Simulation summary

We ran r2SCAN+rVV10 on the reaction O-H* + Mo(PhEt)2 → O-Mo(PhEt)(PhEt·H)* (Mo(PhEt)2 = bis(ethylbenzene)molybdenum) at a full inhibitor layer of trimethoxy(propyl)silane (bound by Si(nPr)(OMe)3 + H* → SiC5H13O2* + CH4O; 2.8 per nm²), less one molecule per cell, on a-SiO₂ with an OH site density of 4.1 sites/nm² (supercell area of 1.45 nm²) (remark: not checked against measurements; an unconfirmed saddle; one patch of a glass that a learned potential made; the slab has a lower form) and found that its ETS relative to the separated reactants is 0.69 eV, its energy barrier with respect to the adsorbed state is 1.60 eV and its ΔETS = ETS(with inhibitor) − ETS(without inhibitor), best site on each surface is 0.79 eV.
When the etch step (*Si)SiCl3 + HCl(g) → *SiH + SiCl4(g) (HCl breaking the last Si-Si back bond) on H-terminated Si(111) with one H per top-layer Si atom (cell area 1.15 nm²) is calculated with r2SCAN+rVV10 (remark: not checked against measurements), the adsorption energy before reaction (negative if bound) is -0.20 eV, the energy change of reaction, separated reactants to products after desorption is -0.52 eV, the reaction energy before product desorption, relative to the separated reactants is -0.70 eV and the desorption energy of the gaseous reaction product is 0.18 eV.
We ran PBEsol on r2SCAN+rVV10 geometries on a free-standing (101) slab of polar orthorhombic (Pca21) ZrO₂ with 12 cation layers (polar axis along c, 3 H₂O adsorbed on each surface and 1 H⁺ transferred from the positive to the negative surface per 37 Å² cell) (remark: not checked against measurements) and found that its surface energy γ (mean of both faces, relative to the crystal and free H2O at 0 K) is -0.2 J m⁻², its total energy referenced to the bulk monoclinic (P21/c) crystal and isolated H₂O molecules at T = 0 K is 14.7 meV per cation and its ΔE_bulk of the parent phase relative to the m-phase (P21/c) is 52.3 meV per cation.
We ran r2SCAN+rVV10 on a C atom (in C3H10NSi; bonded to 3 H and Si; one of 3 alike) of reacted SiMe3(NHSiMe3) (split into C3H9Si (on O) and C3H10NSi (on Hf)) on pristine monoclinic HfO₂(1̄11) (at a coverage of 0.76/nm²) (remark: other products may be lower) and found that its length of the C–H bond is 1.09 angstrom, its length of the C–Si bond is 1.87 angstrom and its height above the topmost non-hydrogen atom of the adsorbate-free surface is 3.5 angstrom.
We ran HSE06 ΔSCF on r2SCAN+rVV10 geometries on a surface In atom (bonded to 4 O, and to 2 F of the adsorbate; 1.3 Å below the adsorbate-free surface's top heavy atom) beside reacted MoF6 (turned into F6MoO (with O from the slab, on In and Zn)) on InGaZnO₄ (amorphous, 6.9 surface OH per nm²) (at a coverage of 0.86/nm²) (remark: its lab check passed, but had no case like this; one small patch, and a learned potential made the glass; the surface is metastable, as it has a lower form; its calibration, in a metal, may not carry over; other products may be lower) and found that its binding energy Eb of the indium 3d5/2 level with respect to the vacuum level of the surface without adsorbates (calibrated to one measured line) is 450.00 eV.
When the band of the O-H stretch of hydrogen-bonded OH bonded to two Al (the 2nd highest in wavenumber of 4 such; 3 modes per cell) at the reacting site before the step O-H* + O-MoF5* → (O)2MoF4* + HF (earlier: MoF6 binds at O-H and loses F as HF) on hydroxyl-terminated α-Al₂O₃(0001) (15.3 μ-OH/nm²) (simulation cell of 1.4 nm²) is calculated with r2SCAN+rVV10 (remark: such values missed their lab check in r2SCAN+rVV10; rough for a hydrogen-bonded group), the Morse estimate of the anharmonic vibrational wave number is 3572 1/cm.
When an H atom (neighbours Ga at 1.60 Å (which has 3 O), Zn at 1.85 Å (3 O); nearest O at 2.64 and 2.65 Å) at an O vacancy holding two H (charge +1; as one H on metal and a hydroxyl; the missing O was bonded to 2 Ga and 2 Zn; nearest metals Zn at 1.7 Å, Ga at 1.9 Å, Ga at 2.3 Å, Zn at 2.5 Å and Ga at 3.4 Å) in amorphous In-Ga-Zn-O (In:Ga:Zn = 1:3:2) is calculated with LAK on r2SCAN geometries (remark: a learned potential made the glass; it may ionize in a larger cell; this form is never the stable one in HSE06), the integrated s spin density within the atom's PAW sphere is 0.009 electrons.
We ran PBEsol on HSE06 geometries on Si on In's site next to interstitial O in bixbyite In2O3 in Ia-3 (charge +2, spin 1/2, on the In site with 6 O at a mean 2.19 Å, about C1 symmetry, nucleus: In with 6 O at 2.07 to 2.49 Å, 3.09 Å from the atom with the most spin) (remark: the sign means little, as η is near 1) and found that its quadrupolar coupling constant CQ of ¹¹⁵In is -88.1 MHz.
We ran ωB97M-V//ωB97X-D3(BJ) on the gas-phase dissociation Ti(OMe)4(OH2)⁺ → Ti(OMe)3(OH2)⁺ + OCH3 (remark: not checked against measurements) and found that its energy of dissociation at 0 K is 0.81 eV.
When a Zn atom (bonded to 4 O; 3.58 Å from the defect) at an O vacancy holding one H (charge -1; as H on metal; the missing O was bonded to 1 In, 1 Ga and 2 Zn; nearest metals Zn at 2.0 Å, In at 2.1 Å, Zn at 2.3 Å, Ga at 2.4 Å and Zn at 2.9 Å) in amorphous In-Ga-Zn-O (In:Ga:Zn = 5:1:6) is calculated with r2SCAN (remark: such values missed their lab check; a learned potential made the glass; it may ionize in a larger cell; metals trap two of the electrons, and in HSE06 such forms are almost never as stable as charge +1; the sign means little, as η is near 1), the C_Q (e²qQ/h) of ⁶⁷Zn is 10.2 MHz and the asymmetry ηQ of the quadrupole coupling tensor is 0.93.
We ran LDA on magnesium- and tantalum-codoped wurtzite GaN, with 16.7% and 8.33% of cation sites occupied, respectively (zero stress, one Ga₃₆Mg₈Ta₄N₄₈ special quasirandom structure (SQS), single-domain) (remark: not checked against measurements) and found that its stiffness tensor element c11 is 309 GPa, its stiffness tensor element c12 is 131 GPa, its stiffness tensor element c13 is 106 GPa, its stiffness tensor element c33 is 312 GPa and its stiffness tensor element c44 is 80 GPa.
When the reaction Mo(NtBu)2(NMe2)2 → Mo(NtBu)(NMe2)2* + NtBu* (Mo(NtBu)2(NMe2)2 = bis(tert-butylimido)bis(dimethylamido)molybdenum) at a full inhibitor layer of 3-hexyne (bound by hexyne → C6H9* + ½ H2; 3.3 per nm²) on clean Mo(110) surface (supercell area of 1.54 nm²) is calculated with optB88-vdW//r2SCAN+rVV10 (remark: not checked against measurements; from a constrained structure, not a true saddle; its electronic state is in doubt), the ETS relative to the separated reactants is 5.31 eV, the energy barrier with respect to the adsorbed state is 6.30 eV and the ΔETS = ETS(with inhibitor) − ETS(without inhibitor), best site on each surface is 9.53 eV.